DFT results

Formula  Case  Method  Remark  Transition-state energy (relative to the separated reactants) [eV]  Activation barrier (from the adsorbed state) [eV]
amorphous SiO$_2$ with 4.1 OH per 100 Å² of surface  reaction O-[C2H6ClSi]* + Hf(NMe2)4 → O-Hf(NMe2)3* + [C2H6ClSi]NMe2 (Hf(NMe2)4 = tetrakis(dimethylamido)hafnium) at a full inhibitor layer of dichlorodimethylsilane (bound by SiMe2Cl2 + H* → SiC2H6Cl* + HCl; 2.8 per nm²), less one molecule per cell,, 1.45 nm² cell  r²SCAN+rVV10  not checked against measurements; from a constrained structure, not a true saddle; one patch of a glass that a learned potential made; the slab has a lower form; the true top may be higher  -0.10  0.71